First-principles data

At the r2SCAN meta-GGA level, As at the coincidence interface of Cu(111) with β-Si3N4(0001) (most stable site, one solute atom per 0.50 nm², matched at 9:1 surface cells, rotated by 0°, Si3N4 strained by -0.3% and -0.3%) (remark: an idealized interface, with no sites tried inside the Si3N4) shows a shortest As-Cu distance from the solute of 2.49 Å, a Bader charge of the As solute of -0.38 e, a Hirshfeld magnetic moment of the As solute of 0.00 μB and a Voronoi volume of the As solute of 13.4 Å³.